[LAK] Ba2SrTi3O9 (P4mm), neutral O vacancy (site 3 of 6), 30-atom cell, from the pure elements (remark: doubtful: it includes the strain energy of another functional's geometry): defect formation energy = 6.39 eV
[r²SCAN] NiAs-type CrSb(11-20), slab thickness = 6.0 Å: DOS near E_F (about ±0.4 eV) = 0.530 states/eV per atom, DOS spin polarization near E_F = 20.16 %, maximum local spin moment = 3.701 μ_B